Calculated properties

At the r2SCAN meta-GGA level, PrCo2As2 (space group I4/mmm) shows an imaginary dielectric function ε_2 (interband only) at 3 eV of 10 and an imaginary dielectric function ε_2 (interband only) at 5 eV of 11.
At the r2SCAN meta-GGA level, SnGaZn2Sr (space group I4mm, no. 107) shows an average net Bader charge per Sr atom of 1.37 e, an average net Bader charge per Zn atom of -0.07 e, an average net Bader charge per Ga atom of -0.48 e and an average net Bader charge per Sn atom of -0.74 e.